Computed values

Compound  Space group  Theory  Shear modulus [GPa]  Young's modulus [GPa]
AsPSe3  P21/c  r²SCAN+D4  12  30